1. reaction WOF4* → WF4* + O* on Si-terminated tetragonal WSi2(112) precovered with 4.8 CH3 per nm², cell cross-section 1.24 nm^2: rev-vdW-DF2 (remark: the surface itself rearranges; the layer rearranges into a higher form than its reference, and a lower one may exist; a lower path may have been missed; DFT didn't follow the whole path) W–O distance in the transition state, breaking bond 2.68 angstrom, absolute value of the transition-state imaginary frequency, frozen slab 28 cm^-1, total net Bader charge of the adsorbed species in the TS geometry -2.01 e, ZPE difference between transition state and initial state -0.02 eV